* CsK3NiO4 (Cm): r2SCAN meta-GGA average volume per atom 19.3 Å³ per atom